Simulation summary

According to GGA-PBEsol, a slab cut parallel to the (101̄0) plane of Zn₂Cu₃Mg (around 11 angstroms thick, outermost copper swapped out for platinum) has a mean nearest-neighbour (NN) spacing of 2.489 Å, a thickness d from the bottommost to the topmost atom of 9.856 Å and a distance from a substituted site to the nearest host atom in the film of 2.441 Å.